Simulation summary

Crystal & Case & Theory & Remark & NQCC C_Q for ¹⁷O [MHz] & Asymmetry parameter η of the electric field gradient tensor \\
\hline
non-crystalline InGaZnO₄ formed by cooling at 270 kelvin per picosecond & O atom (bonded to 3 In; 3.07 Å from the defect) at an O vacancy (charge +2; the missing O was bonded to 1 In, 1 Ga and 2 Zn; nearest metals In at 2.2 Å, Ga at 2.4 Å, Zn at 2.4 Å, Zn at 2.5 Å and In at 3.6 Å) & r2SCAN & such values missed their lab check; a learned potential made the glass & 4.74 & 0.38 \\